Computed values

With HSE06, we obtain for orthorhombic SnGe₄Si (Imm2, no. 44) (external pressure of 3 GPa) a computed smallest direct gap of 0.662 eV.
With DD-r²SCANH, we obtain for hexagonal PdBaO₃ (P6₃mc, no. 186) a computed smallest direct gap of 3.916 eV.
Calculations on cubic RuMg₂H₆ (Fm3̄m, no. 225) with BLYP yield a computed smallest direct gap of 3.131 eV.
Calculations on chalcopyrite GaAlAs2 (I-42d) with HSE06 yield a computed smallest direct gap of 2.106 eV.